formula & symmetry & case & measured & method & remark & highest zone-center phonon [cm-1] \\
\hline
lutetium orthotantalate & C2/m & - & - & DFT (r2SCAN) & without LO-TO splitting & 870 \\
W2S & P4/nmm & - & - & rVV10 & without LO-TO splitting & 260 \\
cadmium(II) selenide & Fm-3m & +2% biaxial strain in the (001) plane, other dimensions held & unstrained CdSe (wurtzite, P63mc): zone-centre TO phonon = 164 cm⁻¹ (A1) & DFT (r2SCAN) & without LO-TO splitting & 93 \\
GaAl4As3Sb2 & R3m & - & - & DFT (r2SCAN) & without LO-TO splitting & 375 \\